Calculated properties

At the HSE06 level, Mn substituting for Ni in MgNi2Sb in Fm-3m (1 in 16) shows an average DOS within approximately ±0.4 eV of the Fermi level of 0.289 states/eV per atom, a spin polarisation near the Fermi level of 1.30 %, a total spin moment m_s of the cell of 4.538 μ_B and a maximum local spin moment of 4.143 μ_B.
According to r²SCAN, TaIr₂ in Pnma has an average DOS within approximately ±0.4 eV of the Fermi level of 0.503 states/eV per atom.
According to optB88-vdW, Mo3Ni in Pm-3n has an average DOS within approximately ±0.4 eV of the Fermi level of 1.089 states/eV per atom.
According to r²SCAN, Y5Co2Cu in Fmmm has an average DOS within approximately ±0.4 eV of the Fermi level of 0.972 states/eV per atom.
According to r²SCAN, an antimony atom occupying a tin lattice site in YRh₃Sn₂ in P6mm (1 out of 12) has an average DOS within approximately ±0.4 eV of the Fermi level of 0.298 states/eV per atom.
At the HSE06 level, InSnAu₄Sb₂Bi₄ in Pm (remark: doubtful: this method may have relaxed the cell to another structure than the given one) shows an average DOS within approximately ±0.4 eV of the Fermi level of 0.343 states/eV per atom.
According to PBEsol, a neutral titanium-site vacancy in Ti₃N in R3̄c (32 atoms per supercell) has an average DOS within approximately ±0.4 eV of the Fermi level of 0.884 states/eV per atom.
At the PBEsol level, a mercury atom occupying a gold lattice site in Au₂Cu in I4/mmm (1 out of 18) shows an average DOS within approximately ±0.4 eV of the Fermi level of 0.278 states/eV per atom.